Simulation summary

| compound | system | theory | remark | per-cell infrared absorption intensity for light polarized normal to the surface [km/mol] |
|---|---|---|---|---|
| Si(100)-(2×1)-H phase with all dimers doubly occupied as H–Si–Si–H | band of the C-H stretch of CH2 bonded to C and N (the lower in wavenumber of 2 such; one mode per cell) at the reacting site after the step Si-H* + Hf(NEtMe)4 → Si-NEtMe* + HfH(NEtMe)3, 1.2 nm² surface cell | r2SCAN+rVV10 | not checked against measurements; this method's intensities are noisy on Si and Ge, and weak ones by twofold or more; the product may have lower forms | 0.7 |
| amorphous SiO₂ with 4.1 OH/nm² | band of the antisymmetric Si-O stretch of O bonded to two Si (one mode per cell) at the reacting site after the step O-H* + SiMe3Cl → O-SiMe3* + HCl, 1.5 nm² surface cell | DFT-PBEsol | not checked against measurements; one small patch, and a learned potential made the glass; the product may have lower forms | 280 |
| β-phase Si₃N₄ (0001) surface with areal densities of 6.0 NH₂/nm² and 6.0 NH/nm² | band of the N-H stretch of weakly hydrogen-bonded NH2 bonded to Hf and Si (the higher in wavenumber of 2 such; one mode per cell) at the reacting site after the step N-HfCl3* + NH3 → N-HfCl2(NH2)* + HCl (earlier: HfCl4 binds at N-H and loses Cl as HCl), 1.5 nm² surface cell | rev-vdW-DF2 | not checked against measurements; the product may have lower forms | 10 |